Simulation summary

(100) 180° domain wall in orthorhombic Pca21 HfO2, model with retained tetragonal pattern and half-cell polar-layer offset, -2% biaxial strain perpendicular to the polarization axis by LDA on r2SCAN+rVV10 geometries (remark: not checked against measurements) -> barrier for the whole wall to move one step (with oxygen staying in its cation tetrahedron) 3.0 mJ/m²